First-principles data

With r2SCAN+rVV10, we obtain for a 5-layer stack of MoS2 in AbA BaB CbC BcB CbC stacking (sites lettered from the bottom, anions in capitals) a lattice constant set equal to that of the freestanding monolayer of 3.171 Å.
Calculations on a bilayer of MoSSe (Se-Mo-S from the bottom) on MoSe2 sliding from AbA BcB to AbA CaC stacking (sites lettered from the bottom, anions in capitals, strained to a common lattice) with LDA (remark: not checked against measurements) yield a lattice parameter a of 3.211 Å, a change in the electrostatic potential discontinuity, top-side minus bottom-side vacuum of 120.5 mV, a switchable out-of-plane polarization P_2D (half the absolute change in dipole per area) of 0.533 pC/m, a barrier to in-plane interlayer translation out of AbA CaC stacking of 19.63 meV per unit cell, a sliding energy barrier per unit area from AbA CaC stacking of 2.197 meV/Å² and a sliding barrier (out of AbA BcB stacking) of 18.20 meV per unit cell.
Calculations on a 4-layer stack of WS2 in AbA BcB AbA BcB stacking (sites lettered from the bottom, anions in capitals) with r2SCAN+rVV10 yield a lattice constant set equal to that of the freestanding monolayer of 3.173 Å, a potential step (top vacuum minus bottom vacuum) of -53.1 mV and a 2D polarization P_z (+z upward, normal to the layers) of -0.470 pC/m.
With rev-vdW-DF2, we obtain for 2L MoSe2 (R-type, AbA BcB → AbA CaC sliding) (-1% equibiaxial strain, bottom-up stacking notation, uppercase anions) (remark: not checked against measurements) a lattice constant (fixed at the monolayer value under this strain) of 3.261 Å, a change in the electrostatic potential discontinuity, top-side minus bottom-side vacuum of 101.5 mV, a switchable out-of-plane polarization P_2D (half the absolute change in dipole per area) of 0.450 pC/m, a monolayer (1L) 2D stiffness C11 of 124.6 N/m and a monolayer (1L) 2D stiffness C12 of 26.4 N/m.
Calculations on 1L-MoS2/1L-WS2/1L-MoS2 (AbA CaC AcA from the bottom) (stacking listed bottom to top, anions in uppercase, layers strained to a common in-plane lattice constant) with optB86b-vdW (remark: not checked against measurements) yield a lattice parameter a of 3.164 Å, an E_b per interface of 25.15 meV/Å², a potential step (top vacuum minus bottom vacuum) of 58.7 mV and a 2D polarization P_z (+z upward, normal to the layers) of 0.520 pC/m.
Calculations on a bilayer of MoSSe (Se-Mo-S from the bottom) on WSe2 sliding from AbA BcB to AbA CaC stacking (stacking listed bottom to top, anions in uppercase, layers strained to a common in-plane lattice constant) with optB86b-vdW (remark: not checked against measurements) yield a lattice parameter a of 3.260 Å, a change in the electrostatic potential discontinuity, top-side minus bottom-side vacuum of 88.3 mV and a switchable out-of-plane polarization P_2D (half the absolute change in dipole per area) of 0.391 pC/m.
With r2SCAN+rVV10, we obtain for a 5-layer stack of BN in Ab Ca Ab Bc Ca stacking (sites lettered from the bottom, anions in capitals) a lattice constant set equal to that of the freestanding monolayer of 2.498 Å, a potential step (top vacuum minus bottom vacuum) of 248.7 mV and a 2D polarization P_z (+z upward, normal to the layers) of 2.202 pC/m.
Calculations on a 4-layer stack of H-MoTe2 in AbA CaC BcB CbC stacking (sites lettered from the bottom, anions in capitals) with LDA (remark: not checked against measurements) yield a lattice constant set equal to that of the freestanding monolayer of 3.465 Å, a potential step (top vacuum minus bottom vacuum) of 138.9 mV and a 2D polarization P_z (+z upward, normal to the layers) of 1.230 pC/m.